{"formula": "clean Si(001)-2×1, with its top layer of Sb", "case": "neutral Pb atom on Si's site, 2.36 nm² cell", "xc": "HSE06-D3(BJ)//r²SCAN+rVV10", "remark": "r2SCAN+rVV10 missed its lab check; includes a rearrangement of the surface", "segregation energy from layer 9 to layer 3 (beneath a dimer row), negative if favorable [eV]": 0.21}
{"formula": "H-passivated Si(001)-(2×1) with +1.5% biaxial in-plane strain", "case": "neutral Te atom on Si's site, 2.44 nm² cell", "xc": "rev-vdW-DF2//r²SCAN+rVV10", "remark": "r2SCAN+rVV10 missed its lab check; includes a rearrangement of the surface", "segregation energy from layer 9 to layer 3 (beneath a dimer row), negative if favorable [eV]": -0.17}